Computed values

With PBEsol, we obtain for ordered In0.75Ga0.25N in P2/m a shortest distance between gallium and a neighbouring atom of 2.171 Å.